Computed values

compound; symmetry; case; theory; remark; result
orthorhombic ordered Hf1.5Ti0.5Ru; #38; -; MACE-MPA-0 (machine-learned potential); -; compression modulus 156 GPa
tetragonal Zn3Cu2Ta; #123; (110)-oriented surface, 6.0 Å film; r²SCAN; -; "average nearest-neighbor distance 2.536 Å; distance between the top and bottom atomic planes of the slab 4.273 Å; shortest interatomic contact 2.473 Å"
rhombohedral lithium azide; #166; -; r²SCAN; -; mean atomic volume 10.8 A^3/atom
tetragonal MnNb2Ta2; #139; substitutional Ti impurity at the Ta site (Ti_Ta), 1 in 10; r2SCAN+SOC; doubtful: it includes the strain energy of another functional's geometry; substitution energy 0.11 eV
PdNi2; Immm; (100) surface, 3.9 Å film; PBEsol; -; "DOS within ~0.2 eV of EF 1.776 states/eV per atom; spin polarization P close to the Fermi level -77.78 %; largest single-site spin moment (m_max) 0.850 μ_B"
hexagonal CuScGe; #189; (10-10)-oriented surface, 5.6 Å film; r²SCAN; -; specific surface energy 1.83 J m-2
Ti2V3Si4; P21/c; (010) surface, 9.6 Å film; PBEsol; -; WF 3.86 eV
KRhTe2; R3m; (11-20) surface, 6.1 Å film; r²SCAN; -; EA 3.35 eV